{"compound": "GaAlB2P4", "space_group": "Amm2, orthorhombic", "method": "PET-MAD-S 1.6 (machine-learned potential)", "lowest optical phonon at the zone centre (negative if imaginary) [cm⁻¹]": 118.8}
{"compound": "CuZn2GaTe4", "space_group": "I-42m, tetragonal", "system": "-0.8% isotropic strain within the (100) plane", "method": "MACE-MPA-0 (machine-learned potential)", "lowest optical phonon at the zone centre (negative if imaginary) [cm⁻¹]": 54.49}
{"compound": "Ag3SbTe3", "space_group": "R3c, rhombohedral", "method": "r2SCAN", "lowest optical phonon at the zone centre (negative if imaginary) [cm⁻¹]": 10.49}
{"compound": "tantalum tetraboride (TaB4)", "space_group": "P6_3/mmc, hexagonal", "method": "PBEsol", "lowest optical phonon at the zone centre (negative if imaginary) [cm⁻¹]": 96.58, "resistivity from phonons at 300 K (in the basal plane) [μΩ cm]": 26.07, "resistivity from phonons at 300 K (along c) [μΩ cm]": 6.596, "electron-phonon coupling constant λ": 0.435, "electrons' mean free path at 300 K [nm]": 8.569}